LAK on r²SCAN geometries run on amorphous In-Zn oxide (In:Zn = 1:2), Zn atom (bonded to 5 O; 2.95 Å from the defect) at interstitial H (charge -1; as H on metal; nearest metals Zn at 1.7 Å, Zn at 1.7 Å, Zn at 2.6 Å, Zn at 2.7 Å and Zn at 2.9 Å) (remark: such values missed their lab check; a learned potential made the glass; usually not the lowest form at this charge; includes a lasting rearrangement of the glass; the sign means little, as η is near 1) finished: zinc-67 quadrupolar coupling C_Q = -18.8 MHz
harmonic transition-state theory on RPBE//rev-vdW-DF2 run on the reaction MoOF4* → MoF4* + O* on Mo(110) precovered with 3.6 C2H5 per nm², 1.12 nm² cell (remark: the layer rearranges into a higher form than its reference, and a lower one may exist; it may split as it lands; may be too fast, as any rise to the separated fragments isn't counted) finished: base-10 logarithm of the forward reaction rate constant in s⁻¹ at 200 °C = 11.5, base-10 logarithm of the forward reaction rate constant in s⁻¹ at 300 °C = 11.8, base-10 logarithm of the forward reaction rate constant in s⁻¹ at 400 °C = 11.9
optB88-vdW//rev-vdW-DF2 run on SiHCl₃(ads) → SiCl₃(ads) + H(ads) on MoSi₂(112) (tetragonal, Si termination, F precoverage 14.5 nm⁻²), 1.24 nm² surface supercell (remark: the same calculation in rev-vdW-DF2 missed its lab check on clean surfaces' barriers; the surface itself rearranges; the layer has a lower arrangement that the search missed; the layer rearranges into a higher form than its reference, and a lower one may exist; may include a further rebuilding of the surface) finished: activation barrier relative to the adsorbed reactant = 1.65 eV
binary-encounter-Bethe (BEB) theory on G0W0 levels//ωB97X-D3(BJ) run on gaseous SeMe(OtBu), name: (tert-butoxo)(methyl)selenium (remark: not checked against measurements) finished: total ionisation cross section σ_ion for 10 eV electrons = 0.424 Å², total ionisation cross section σ_ion for 12 eV electrons = 1.17 Å², total ionisation cross section σ_ion for 15 eV electrons = 3.20 Å², total ionisation cross section σ_ion for 20 eV electrons = 7.93 Å², total ionisation cross section σ_ion for 30 eV electrons = 14.7 Å², total ionisation cross section σ_ion for 50 eV electrons = 20.1 Å²
PBEsol run on As segregated to the coincidence interface between Mo(001) and TiN(001), 0.79 nm² of interface per solute atom, surface cell ratio 8:9, relative rotation 45°, residual TiN strain -0.7% / -0.7% (remark: the same calculation in r2SCAN missed its lab check; an idealized interface, with no sites tried inside the TiN) finished: Rice-Wang strengthening energy per solute atom (positive = strengthening, negative = embrittling), solute remaining on the Mo surface = -1.31 eV
RPBE on r²SCAN geometries run on hafnium mononitride [#225], vacancy-mediated migration of vanadium, substitutional on the Hf site, paired with V_Hf (remark: not checked against measurements) finished: binding energy of the solute–vacancy pair (positive values mean binding) = 0.11 eV
r²SCAN run on amorphous gallium-zinc oxide (1:2 Ga:Zn), O atom (bonded to 1 Ga and 3 Zn; 3.94 Å from the defect) at interstitial H (charge +1; as a hydroxyl; nearest metals Zn at 2.5 Å, Ga at 2.5 Å, Zn at 2.6 Å, Zn at 2.9 Å and Zn at 3.1 Å) (remark: such values missed their lab check; a learned potential made the glass) finished: NQCC C_Q for ¹⁷O = 2.46 MHz, EFG asymmetry parameter η = 0.78
PBEsol on r²SCAN geometries run on Y on W's site in amorphous W50Si20N30, mean over sites (remark: not checked against measurements; a learned potential made the glass; the glass settled further at some sites; some hops differ from the host atom's; sites were chosen for an easy hop of the host's atom) finished: vacancy binding energy, Eb, with a neighbouring W vacancy (positive if attractive) = 1.39 eV